Simulation summary

A 2D form of TaNbCSe₂ (two layers, parallel, Se over Nb) was studied in rev-vdW-DF2 (remark: doubtful), where its E_vac − E_F equals 5.20 eV.
TiCu₂Al (#123) was studied in PBEsol+DMFT, where its largest long-lived d-shell local moment in the paramagnetic state equals 0.465 μB, its max. d-shell μ_inst equals 1.695 μB and its quasiparticle mass renormalization equals 1.421.
MoFePt₂ (#123) was studied in PBEsol+DMFT, where its largest long-lived d-shell local moment in the paramagnetic state equals 2.584 μB and its max. d-shell μ_inst equals 2.799 μB.
Ba₂HFI₂ (#115) (1 + 1 superlattice) was studied in HSE06@PBE, where its calculated band gap equals 4.53 eV.
Within DFT-HSE06, Sc₃Ru₂Co (#65) is found to have a DOS within ~0.4 eV of E_F of 0.438 states/eV per atom.
Ti₂CdAu (#11) (2 + 2 superlattice) was studied in MACE-MPA-0 (machine-learned potential), where its volume per atom equals 17.6 Å³/atom.
Within DFT-PBEsol, AlSiP (P3m1) is found to have a harmonic mean of the directional hole effective masses of 0.287 m₀.
Within PET-OMat-S+D3(BJ) (machine-learned potential), Cs2AuCuTeSe (C2/m) (2 + 2 superlattice) is found to have a volume per atom of 39.3 Å³/atom.
Fe2CoGe (F-43m) was studied in DFT-r2SCAN, where its DOS within ~0.4 eV of E_F equals 0.632 states/eV per atom, its spin polarization ratio near the Fermi energy equals -35.61 % and its maximum local spin moment equals 2.812 μB.
Within PBEsol+D3(BJ), SrInSnH (#156) (remark: doubtful: it includes the strain energy of another functional's geometry) is found to have a heat of formation of -0.45 eV/atom.
Pd₄Au (#71) was studied in DFT-PBEsol, where its heat of formation equals -0.02 eV/atom.
Within PBEsol+DMFT, Mn₂Mo₂Fe (#85) (2 + 2 superlattice) is found to have a calculated band gap of 0.00 eV.
BaEuZn₄Si₃Ge (#38) (1 + 1 superlattice) was studied in MACE-MPA-0 (machine-learned potential), where its Debye temperature Θ_D from the average sound velocity equals 302.4 K.
VPd₂ (#71) was studied in DFT-HSE06, where its calculated band gap equals 0.00 eV.
PtZn3 (I4/mmm) was studied in AM05, where its calculated band gap equals 0.00 eV.
Within DFT-r2SCAN, CsRbAg₂Cd₂Se₄ (#115) (1 + 1 superlattice) is found to have a conduction-band effective mass of 0.19 m₀.
Mg₂Zn₂SSe₃ (#8) was studied in DFT-HSE06, where its heat of formation equals -1.16 eV/atom.
Within DFT-HSE06, CoAu₂Ni₂ (#107) is found to have a calculated band gap of 0.00 eV.
SrCaPt₄Sb₄ (#99) (1 + 1 superlattice) was studied in DFT-PBEsol, where its volume per atom equals 22.6 Å³/atom.
Within DFT-HSE06, HgSbAs (#160) is found to have a calculated band gap of 0.00 eV.
Within mTASK, WMnO₄ (#63) (remark: not the ground state) is found to have a magnetic moment of 0.83 μB/atom.
Within AM05, TaMoVCrC2 (Pm) (1 + 1 superlattice) is found to have a calculated band gap of 0.00 eV.
Within r²SCAN+rVV10, a sheet of FeCl2 (two layers, parallel, Cl over Cl) is found to have a DOS within ~0.2 eV of E_F of 0.717 states/eV per atom, a spin polarization ratio near the Fermi energy of -100 %, a maximum local spin moment of 3.610 μB and a binding energy per unit area between the two layers of 0.140 J m-2.
Within MACE-MPA-0 (machine-learned potential), Hf4C2TeSe (R3m) (1 + 1 superlattice) is found to have a single-crystal elastic constant C44 of 95.30 GPa, a Poisson's ratio ν_H in the Hill approximation of 0.267, a polycrystalline longitudinal sound velocity of 4.952 km s⁻¹, an aggregate shear-wave velocity V_S of 2.793 km s⁻¹ and a Debye temperature Θ_D from the average sound velocity of 362.7 K.